## A-lanthanum(III) oxide, under biaxial strain of -1.5% in the (0001) plane
PET-OMAD-S (machine-learned potential) results
remark: doubtful: it relaxed to a cell whose proportions differ from the given one's by over 8%
energy relative to the unstrained cell: 3.861 meV/atom
mean in-plane stress, positive in tension: -1.588 GPa

## Cs<sub>2</sub>InBiCl<sub>6</sub> in P4/mmm, strained +4.5% in shear between [110] and [001]
PET-OMAD-S (machine-learned potential) results
energy relative to the unstrained cell: -0.190 meV/atom
shear stress: 0.055 GPa

## NaLiTaNbO6 in R3, -1.5% biaxial strain in the (11-20) plane
DFT-PBE results
energy relative to the unstrained cell: 4.002 meV/atom
mean in-plane stress, positive in tension: -3.466 GPa

## Pb2OFCl in Cmme, +2.4% biaxial strain in the (001) plane
DFT-PBE results
energy relative to the unstrained cell: 4.638 meV/atom
mean in-plane stress, positive in tension: 1.449 GPa

## Ti<sub>3</sub>VC<sub>2</sub>N<sub>2</sub> in R-3m, -0.8% uniaxial strain parallel to [0001]
PET-OMAD-S (machine-learned potential) results
energy relative to the unstrained cell: 0.705 meV/atom
uniaxial stress, positive in tension: -2.979 GPa

## MgFeCr<sub>4</sub>O<sub>8</sub> in Imm2, -1.5% uniaxial strain parallel to [100]
SevenNet-0 (machine-learned potential) results
remark: doubtful
energy relative to the unstrained cell: 0.788 meV/atom
uniaxial stress, positive in tension: -1.520 GPa

## ordered Si<sub>0.5</sub>Ge<sub>0.5</sub> in P-3m1, under biaxial strain of +4.5% in the (0001) plane
Tersoff (force field) results
energy relative to the unstrained cell: 49.66 meV/atom
mean in-plane stress, positive in tension: 7.722 GPa

## Hf<sub>3</sub>ZrNb<sub>2</sub>N<sub>6</sub> in P3m1, +2.4% biaxial (0001) strain at constant perpendicular cell length
DFT-PBE results
remark: doubtful
energy relative to the unstrained cell: 23.51 meV/atom

## HfTiO4 in Pmc21, +1.5% biaxial strain in the (100) plane, other dimensions held
PET-OMAD-S (machine-learned potential) results
remark: doubtful
energy relative to the unstrained cell: 4.506 meV/atom
mean in-plane stress, positive in tension: 3.063 GPa

## ordered Mg<sub>0.5</sub>Zn<sub>0.5</sub>Se in P4/mmm, strained +6.75% in shear between [110] and [001]
DFT-PBEsol results
energy relative to the unstrained cell: 11.23 meV/atom
shear stress: 2.653 GPa

## La<sub>3</sub>ReO<sub>8</sub> in Cmcm, +1% uniaxial strain parallel to [100]
MACE-MPA-0+D3(BJ) (machine-learned potential) results
energy relative to the unstrained cell: 0.416 meV/atom
uniaxial stress, positive in tension: 0.931 GPa

## Ge2SiN4 in Cc, +2.25% shear strain between [010] and [001]
DFT-PBEsol results
energy relative to the unstrained cell: 1.624 meV/atom
shear stress: 2.173 GPa

## zinc-blende beryllium selenide, -1.2% uniaxial strain parallel to [111]
DFT-PBEsol results
energy relative to the unstrained cell: 1.355 meV/atom
uniaxial stress, positive in tension: -1.919 GPa

## W3Mo5N8 in P-6m2, -1.5% biaxial strain in the (0001) plane
MACE-MPA-0 (machine-learned potential) results
energy relative to the unstrained cell: 13.72 meV/atom
mean in-plane stress, positive in tension: -15.39 GPa

## CdInAlO<sub>4</sub> in Imma, +4.5% biaxial (001) strain at constant perpendicular cell length
DFT-PBE results
remark: doubtful
energy relative to the unstrained cell: 41.48 meV/atom

## In<sub>2</sub>GaAlS<sub>5</sub>O in Cm, -3.6% uniaxial strain parallel to [010]
SevenNet-l3i5 (machine-learned potential) results
energy relative to the unstrained cell: 8.135 meV/atom
uniaxial stress, positive in tension: -3.702 GPa

## ZrRuN<sub>2</sub> in R-3m, +3% uniaxial strain parallel to [11-20]
optB88-vdW results
energy relative to the unstrained cell: 12.66 meV/atom
uniaxial stress, positive in tension: 12.69 GPa

## germanium monoselenide, 2D sheet, uniaxial ΔL/L<sub>0</sub> = -0.8% along the in-plane direction orthogonal to a shortest lattice vector
DFT-PBE results
energy relative to the unstrained cell: 0.372 meV/atom
uniaxial stress, positive in tension: -0.260 N/m

## PdAu<sub>4</sub> in C2/m, under biaxial strain of +3% in the (010) plane
MACE-MPA-0 (machine-learned potential) results
energy relative to the unstrained cell: 14.95 meV/atom
mean in-plane stress, positive in tension: 4.663 GPa

## CaHgOS in P63mc, -0.8% biaxial strain in the (0001) plane
SevenNet-0 (machine-learned potential) results
energy relative to the unstrained cell: 0.975 meV/atom
mean in-plane stress, positive in tension: -0.959 GPa

## ordered Ge<sub>0.25</sub>Si<sub>0.75</sub> in R3m, under biaxial strain of +3% in the (0001) plane
PET-OMat-S (machine-learned potential) results
energy relative to the unstrained cell: 21.63 meV/atom
mean in-plane stress, positive in tension: 5.216 GPa

## HfVS<sub>4</sub>, 2D sheet, uniaxial ΔL/L<sub>0</sub> = +0.8% along the in-plane direction orthogonal to a shortest lattice vector
SevenNet-l3i5 (machine-learned potential) results
energy relative to the unstrained cell: 0.334 meV/atom
uniaxial stress, positive in tension: 0.392 N/m

## Co<sub>3</sub>Ni<sub>3</sub>Cd<sub>2</sub>C<sub>2</sub> in P4mm, +1.5% biaxial (110) strain at constant perpendicular cell length
PET-OMat-S (machine-learned potential) results
energy relative to the unstrained cell: 6.525 meV/atom
mean in-plane stress, positive in tension: 5.894 GPa

## natroxalate (CNaO2), +1% strain along [010], no Poisson relaxation
WC results
energy relative to the unstrained cell: 0.388 meV/atom
uniaxial stress, positive in tension: 1.024 GPa